According to r2SCAN, a Ge dangling bond (backed by three O) with Al in place of the Ge near the interface of GeO2 on Ge(001) (3.6 Å into the amorphous GeO2 from interface 2) (remark: one site in one model; a nearby site is lower; a lower state of another sort isn't counted; includes a wider rearrangement of the stack; not checked against measurements) has a passivation reaction energy (negative if exothermic) exchanging atoms with fcc Al and Ge (Fermi level at mid-gap of Ge) of -4.40 eV.